Simulation summary

Within DFT-PBEsol, the [1-12] step on the (110) surface of Rh (Fm-3m) (no reconstruction, monolayer-high, from the (5 3 -1) vicinal surface with 4.4 Å wide terraces) (remark: rough, as it depends on the slab's thickness; such dipoles came out smaller than the few measured ones) is found to have an electric dipole moment of one repeat length of step (positive for work function change ΔΦ < 0) of -0.021 D.
The step along [1-10] on the (110) surface of Ir (Fm-3m) (unreconstructed, one layer high, from the vicinal (3 3 -1) surface with terraces 5.8 Å wide) was studied in r²SCAN+rVV10 on rescaled PBEsol geometries (remark: rough, as it depends on the slab's thickness; such dipoles came out smaller than the few measured ones), where its electric dipole moment of one repeat length of step (positive for work function change ΔΦ < 0) equals -0.053 D.
Within r²SCAN+rVV10 on rescaled PBEsol geometries, the [010] step on the (100) surface of Ni (Fm-3m) (no reconstruction, monolayer-high, from the (701) vicinal surface with 12.1 Å wide terraces) (remark: such dipoles came out smaller than the few measured ones) is found to have an electric dipole moment of one repeat length of step (positive for work function change ΔΦ < 0) of 0.245 D.
Within RPBE on rescaled PBEsol geometries, the [11-2]-oriented open step on the titanium-terminated (111) face of NTi (Fm-3m) (unreconstructed single-layer step, (375) vicinal, 7.4 Å terraces, second-lowest-energy PBEsol edge termination at midway chemical potentials, least-coordinated atom Ti with 2 neighbours, stoichiometric) (remark: such dipoles came out smaller than the few measured ones) is found to have an electric dipole moment of one repeat length of step (positive for work function change ΔΦ < 0) of 1.027 D.
The open [11-2] step on the (111) surface of Co (Fm-3m) (no reconstruction, monolayer-high, from the (354) vicinal surface with 9.8 Å wide terraces) was studied in LDA on rescaled PBEsol geometries (remark: such dipoles came out smaller than the few measured ones), where its electric dipole moment of one repeat length of step (positive for work function change ΔΦ < 0) equals 0.416 D.
Within r²SCAN+rVV10 on rescaled PBEsol geometries, the A-type step on the (111) surface of Pt (Fm-3m) (no reconstruction, monolayer-high, from the (223) vicinal surface with 11.2 Å wide terraces) (remark: such dipoles came out smaller than the few measured ones) is found to have an electric dipole moment of one repeat length of step (positive for work function change ΔΦ < 0) of 0.087 D.